DFT results

copper manganese indium oxide (CuMnInO3) in No. 160
functional: r2SCAN+U
bulk modulus: 130 GPa

TaRu in P2/m
functional: r²SCAN
bulk modulus: 270 GPa

BaZrSe2S in No. 62
functional: r2SCAN+rVV10
ρ: 5.31 g/cm^3
energy relative to competing phases: 9 meV/atom
cohesive energy (E_coh): 5.36 eV atom⁻¹

AlHfVO6 in Pna21
functional: r²SCAN
calculated E_g: 2.43 eV

SnGe2Sb in No. 74
functional: r²SCAN
ρ: 5.46 g/cm^3
energy relative to competing phases: 60 meV/atom
cohesive energy (E_coh): 3.34 eV atom⁻¹
density of states at the Fermi energy: 0.02 per eV per atom

iron(III) selenide in No. 36
functional: r²SCAN
bulk modulus: 23 GPa

Zn3GeO4 in No. 19
functional: r²SCAN
calculated E_g: 2.05 eV

intermetallic Mg2MnAl3 in No. 40
functional: r²SCAN
elastic shear modulus: 51 GPa
Young's modulus: 122 GPa

intermetallic Fe5Co2 (11-20) surface in No. 166
functional: r²SCAN
surface formation energy: 2.66 J/m²

α-chromia
functional: r2SCAN+U
formation energy per atom: -2.38 eV atom⁻¹
experiment: formation enthalpy -1140 kJ/mol (trigonal, 298 K)

rhodium tungsten oxide (Rh2WO7) in No. 2
functional: r2SCAN+rVV10
ρ: 7.78 g/cm^3
energy relative to competing phases: 75 meV/atom
cohesive energy (E_coh): 5.46 eV atom⁻¹
density of states at the Fermi energy: 0.28 per eV per atom

Ba4IrO6(O2) in No. 152
functional: r²SCAN
ρ: 6.98 g/cm^3
energy relative to competing phases: -9 meV/atom
cohesive energy (E_coh): 5.14 eV atom⁻¹

intermetallic CoBe in No. 221
functional: r²SCAN
site magnetic moment (max.): 0.51 μ_B
magnetization: 0.31 T
magnitude of the spin polarization at the Fermi level: 64 %
E(lowest non-FM order) − E(FM): 13.3 meV per magnetic atom

barium mercury tin telluride (BaHgSnTe4) in No. 40, without spin polarization
functional: r2SCAN+rVV10
formation energy per atom: -0.74 eV atom⁻¹

HfW4C5 in R-3m
functional: r²SCAN
ρ: 14.93 g/cm^3
cohesive energy (E_coh): 7.77 eV atom⁻¹
density of states at the Fermi energy: 0.32 per eV per atom

Tc(NH3)2O(OH)2 in No. 5
functional: HSE
calculated E_g: 2.54 eV

AlV2O4 in Fd-3m
functional: r²SCAN
calculated E_g: 0.00 eV

Th2Pt2Cd in P4/mbm
functional: r²SCAN
calculated E_g: 0.00 eV

cobalt tin arsenide (Co3Sn3As4) in No. 15
functional: r2SCAN+rVV10
V/N: 17.6 Å3/atom

Sr3MgAs6O18I2 in No. 143
functional: r2SCAN+rVV10
V/N: 15.0 Å3/atom

Al4GeC2 in No. 164
functional: r²SCAN
V/N: 13.7 Å3/atom

La3CoC3 in P4/mmm
functional: GGA-PBEsol
V/N: 18.6 Å3/atom

Al2(N3)3N in No. 166
functional: DD-r2SCANH
difference between the lowest direct and fundamental band gaps (E_dir − E_g) in DD-r2SCANH: 0.00 eV

copper zinc arsenide (Cu2ZnAs2) in No. 14
functional: r2SCAN+rVV10
ρ: 6.64 g/cm^3
energy relative to competing phases: 146 meV/atom
cohesive energy (E_coh): 3.19 eV atom⁻¹

Y3InN4 in R-3m
functional: PET-MAD, harmonic, on a structure that the potential relaxed and DFT didn't
lowest zone-center optical phonon frequency (MLIP, imaginary shown as negative): 88 cm^-1
MLIP highest zone-center phonon frequency without the non-analytical correction: 583 cm^-1
lowest vibrational wavenumber among modes that double the unit cell (machine-learned force field, negative when imaginary): 46 cm^-1
wavenumber of the largest imaginary mode from a machine-learned force field (written as negative, 0 if absent): 0 cm^-1
highest phonon wavenumber calculated with a machine-learning force field: 599 cm^-1
average phonon frequency from a machine-learning interatomic potential: 286 cm^-1

Sr2MgGe2O7 in P-421m
functional: r²SCAN
formation energy per atom: -2.61 eV atom⁻¹

Sc2SnSiSe6 in No. 15
functional: r2SCAN+rVV10
ρ: 4.35 g/cm^3
energy relative to competing phases: 16 meV/atom
cohesive energy (E_coh): 4.51 eV atom⁻¹

Hf3O5 in Cc
functional: r²SCAN
ρ: 10.37 g/cm^3
energy relative to competing phases: 69 meV/atom
cohesive energy (E_coh): 7.66 eV atom⁻¹
density of states at the Fermi energy: 0.08 per eV per atom

ZrTcBN in No. 63
functional: r²SCAN
V/N: 10.9 Å3/atom

Ni2Cr2Se5 in P21/m
functional: r2SCAN+rVV10
remark: the magnetic order is undecided
site magnetic moment (max.): 2.95 μ_B
magnetization: 0.34 T
magnitude of the spin polarization at the Fermi level: 40 %
E(lowest non-FM order) − E(FM): -30 meV per magnetic atom

tin niobium telluride (Sn3NbTe5) in No. 149
functional: r2SCAN+rVV10
ρ: 6.26 g/cm^3
energy relative to competing phases: 45 meV/atom
cohesive energy (E_coh): 3.62 eV atom⁻¹
density of states at the Fermi energy: 0.28 per eV per atom

Ru4C in R-3m
functional: r²SCAN
V/N: 12.0 Å3/atom